First-principles data

r2SCAN+rVV10 run on Cl-passivated Si(111), reaction SiH2(g) + Cl* → SiH2Cl* (insertion in a surface bond) at a surface Si atom, lateral cell area of 1.15 nm² (remark: not checked against measurements; a structure isn't fully relaxed; other bonds change too; the saddle covers only part of the step; the saddle may be that of another motion) finished: transition state energy with respect to the isolated reactants = -0.18 eV
rev-vdW-DF2//r2SCAN+rVV10 run on bare Mo(110), reaction Mo(cht)(CO)3 → Mo(cht)(CO)2* + CO* (Mo(cht)(CO)3 = tricarbonyl(cycloheptatriene)molybdenum) at a full inhibitor layer of trimethoxy(propyl)silane (bound by Si(nPr)(OMe)3 → SiC5H13O2* + CH2O* + ½ H2; 2.0 per nm²), less one molecule per cell,, 1.54 nm² cell (remark: not checked against measurements; a spectator ligand has slipped on or left its metal; an unconfirmed saddle; the inhibitors move aside, over an unknown barrier) finished: TS energy relative to separated reactants = -5.35 eV, inhibitor-induced shift in transition-state energy (inhibited minus uninhibited surface, each at its best site) = -0.41 eV
HSE06-D3(BJ)//r2SCAN+rVV10 run on bare amorphous Al2O3 substrate, reaction O-[C4H12NSi]* + MoO2Cl2 → O-MoOCl2(O[C4H12NSi])* at a full inhibitor layer of (dimethylamino)trimethylsilane (bound by SiMe3(NMe2) → SiC4H12N* + CH3*; 0.9 per nm²), slab cell with a surface area of 1.11 nm² (remark: not checked against measurements; an unconfirmed saddle; one patch of a glass that a learned potential made) finished: TS energy relative to separated reactants = 1.06 eV, activation barrier from the adsorbed state = 2.68 eV
HSE06-D3(BJ)//r2SCAN+rVV10 run on amorphous SiO2 with 4.1 OH per nm², reaction O-H* + HfCl4 → O-HfCl3* + HCl at a full inhibitor layer of (dimethylamino)trimethylsilane (bound by SiMe3(NMe2) + H* → SiC3H9* + C2H7N; 2.8 per nm²), 1.45 nm² cell (remark: not checked against measurements; one patch of a glass that a learned potential made; the slab has a lower form) finished: TS energy relative to separated reactants = 0.76 eV, activation barrier from the adsorbed state = 1.43 eV, inhibitor-induced shift in transition-state energy (inhibited minus uninhibited surface, each at its best site) = 1.49 eV, ΔE_rxn (separated reactants → adsorbed products) = 0.03 eV, overall reaction energy, separated reactants to separated products = 0.31 eV
PBE0-D3(BJ) on r2SCAN+rVV10 geometries run on Si2N2O (amorphous), reaction Si-N + H2O → Si-OH + H-N of one molecule with one Si-N bond, breaking one 1.79 Å bond, chosen for its low saddle-point energy, between an attacked Si with 4 N ligands and a leaving N linking 3 Si at 93° and 156° to the bond (remark: barely checked against measurements; a learned potential made the glass; probably about 0.2 eV too low, to judge by coupled cluster on molecules) finished: saddle-point energy (isolated molecule + pristine glass taken as zero) = -0.03 eV, barrier height from the molecule's lowest-energy configuration adjacent to the bond = 0.38 eV
optB88-vdW//r2SCAN+rVV10 run on a-Si3N4 with an areal density of 4.3 per nm² for NH2 and 4.3 per nm² for NH, reaction N-H* + HfCp(NMe2)3 → N-Hf(C5H5)(NMe2)2* + HNMe2 (HfCp(NMe2)3 = (cyclopentadienyl)tris(dimethylamido)hafnium) at a full inhibitor layer of acetic acid (bound by AcOH + NH2* → C2H3O2* + NH3; 4.3 per nm²), less one molecule per cell,, slab cell with a surface area of 1.16 nm² (remark: not checked against measurements; its edge-sharing tetrahedra may be unusually reactive; one patch of a glass that a learned potential made; the slab has a lower form) finished: TS energy relative to separated reactants = 0.28 eV, activation barrier from the adsorbed state = 1.43 eV, inhibitor-induced shift in transition-state energy (inhibited minus uninhibited surface, each at its best site) = 0.89 eV, ΔE_rxn (separated reactants → adsorbed products) = -0.30 eV, overall reaction energy, separated reactants to separated products = -1.01 eV
HSE06-D3(BJ)//r2SCAN+rVV10 run on ScF3(100), fivefold site, ligand transfer F* + BCl3 → Cl* + BFCl2, which hands Cl to a top Sc atom (originally bonded to 5 F), A = 1.62 nm² per surface cell (remark: r2SCAN+rVV10 missed its lab check on barriers; a higher saddle may lie on the way; a lower path may exist; the saddle covers only a later part of the step) finished: TS energy relative to separated reactants = -0.86 eV
PBE0-D3(BJ) on r2SCAN+rVV10 geometries run on phosphosilicate glass (PSG) with P:Si = 1:8 (Si32P4O74 model), reaction Si-O + H2O → Si-OH + H-O of one molecule with one Si-O bond, lowest-lying among such bonds considered (remark: barely checked against measurements; the glass is a bond-switching model; probably about 0.2 eV too low, to judge by coupled cluster on molecules) finished: saddle-point energy (isolated molecule + pristine glass taken as zero) = 0.33 eV
r2SCAN on r2SCAN+rVV10 geometries run on Hf2Si2O5N2 (amorphous), reaction Si-O + HF → Si-F + H-O of one molecule with one Si-O bond, at one 1.59 Å bond picked as typical, with the attacked Si bonded to 2 O and 2 N, and the leaving O to 1 Si and 1 Hf at an angle of 171° to the bond (remark: barely checked against measurements; a learned potential made the glass; other bonds change too; probably about 0.2 eV too low, to judge by coupled cluster on molecules; the search is unsure in glasses with a metal; the attacked bond doesn't fully break) finished: saddle-point energy (isolated molecule + pristine glass taken as zero) = 0.73 eV
r2SCAN+rVV10 run on bare W(110) surface, reaction [C7H5O]* + HfCp(NMe2)3 → NMe2* + [C7H5O]Hf(C5H5)(NMe2)2* (HfCp(NMe2)3 = (cyclopentadienyl)tris(dimethylamido)hafnium) at a full inhibitor layer of benzaldehyde (bound by benzaldehyde → C7H5O* + ½ H2; 2.0 per nm²), slab cell with a surface area of 1.48 nm² (remark: not checked against measurements) finished: TS energy relative to separated reactants = 0.72 eV, activation barrier from the adsorbed state = 1.71 eV, ΔE_rxn (separated reactants → adsorbed products) = -1.10 eV
r2SCAN+rVV10 run on bare Ru(0001), reaction Ru(dmpd)2 → C14H21Ru* + H* (by C-H scission; Ru(dmpd)2 = bis(2,4-dimethylpentadienyl)ruthenium) at a full inhibitor layer of aniline (bound by aniline → C6H6N* + ½ H2; 1.9 per nm²), less one molecule per cell,, 1.57 nm² cell (remark: not checked against measurements) finished: TS energy relative to separated reactants = -2.64 eV, activation barrier from the adsorbed state = 0.04 eV, inhibitor-induced shift in transition-state energy (inhibited minus uninhibited surface, each at its best site) = 1.01 eV, ΔE_rxn (separated reactants → adsorbed products) = -3.31 eV
optB88-vdW//r2SCAN+rVV10 run on bare TiN(100), reaction [C4H4N]* + Ru(tmm)(CO)3 → [C4H4N]Ru(tmm)(CO)2* + CO (Ru(tmm)(CO)3 = tricarbonyl(trimethylenemethane)ruthenium) at a full inhibitor layer of pyrrole (bound by pyrrole → C4H4N* + ½ H2; 3.9 per nm²), 1.78 nm² cell (remark: not checked against measurements; a higher saddle may lie on the way; from a constrained structure, not a true saddle) finished: TS energy relative to separated reactants = 1.43 eV, activation barrier from the adsorbed state = 2.53 eV